Calculated properties

Formula & Functional & Remark & Result \\
\hline
amorphous TiO$_2$-doped SiO$_2$ (9 mol% TiO$_2$) & r2SCAN+rVV10 & a learned potential made the glass & ρ 2.342 g/cm^3; modulus of elasticity 63.129 GPa; average cation CN 4.025; mean bond length 1.640 Å; ΔE$_{form}$ -2.985 eV per atom \\
glassy hafnium lanthanum aluminum silicon oxide (Hf$_{0.37}$La$_{0.31}$Al$_{0.25}$Si$_{0.07}$O$_{1.72}$) & r2SCAN+rVV10 & a learned potential made the glass & harmonic phonon specific heat at 100 K 0.148 J/(g K); harmonic phonon specific heat at 150 K 0.219 J/(g K); harmonic phonon specific heat at 200 K 0.274 J/(g K); harmonic phonon specific heat at 250 K 0.316 J/(g K); harmonic phonon specific heat at room temperature 0.348 J/(g K); harmonic phonon specific heat at 400 K 0.389 J/(g K) \\
glassy Si$_{41}$O$_{13}$N$_{46}$ & r2SCAN+rVV10 & a learned potential made the glass & mean Born charge of N -2.36 e; mean Born charge of O -2.01 e; mean Born charge of Si 3.28 e \\
glassy Hf$_{17.3}$Zr$_{16.6}$O$_{62.8}$N$_{3.3}$ & r2SCAN+rVV10 & a learned potential made the glass & ρ 7.529 g/cm^3; modulus of elasticity 152.673 GPa; average cation CN 6.466; mean bond length 2.126 Å; ΔE$_{form}$ -3.570 eV per atom \\